Compound, Symmetry, System, Functional, Remark, Surface energy [J/m²]
Mo₂Fe, "Fmmm, orthorhombic", "(001) surface plane, 6.4 Å thin film", SevenNet-0 (machine-learned potential), -, 2.83
WMo₂, "I4/mmm, tetragonal", "(110) surface plane, 11.1 Å thin film", EAM (force field), -, 2.32
Ga2AlSb3, Imm2, "(010) surface, 6.5 Å film", PBE+D3, doubtful: it includes the strain energy of another functional's geometry, 0.63
B2 TiCo, Pm-3m, "(110) surface, 6.3 Å film", MEAM (force field), -, 2.86
ordered Ga₀.₇₅Al₀.₂₅As, "Cm, monoclinic", "(010) surface plane, 5.9 Å thin film", MACE-MPA-0 (machine-learned potential), -, 0.53
CaZnF4, I41/a, "(001) surface, 11.2 Å film", PET-MAD-S 1.6 (machine-learned potential), -, 0.62
chalcopyrite copper indium disulfide, -, "(110) surface plane, 7.9 Å thin film", MACE-MPA-0 (machine-learned potential), -, 0.41
PtAuIn₄, "R3̄m, rhombohedral", "(112̄0) surface plane, 4.6 Å thin film", r2SCAN, doubtful: it includes the strain energy of another functional's geometry, 0.79
CoNiSbI, "P3m1, trigonal", "(112̄0) surface plane, 7.8 Å thin film", PBE, doubtful: it includes the strain energy of another functional's geometry, 0.53
Ge₇C, "P3m1, trigonal", "(112̄0) surface plane, 7.6 Å thin film", PBEsol, -, 0.59
RuCuAl₄, "I422, tetragonal", "(100) surface plane, 5.9 Å thin film", PET-MAD-S 1.6 (machine-learned potential), -, 1.93
paracostibite cobalt sulfoantimonide, -, "(001) surface plane, 11.5 Å thin film", PET-MAD-S 1.6 (machine-learned potential), -, 0.90